Computed values

- TmAsO4 (space group I41/amd): r2SCAN formation energy -2.6 eV/atom
- K2Mo2O7 (space group P-1): HSE06 formation energy -2.1 eV/atom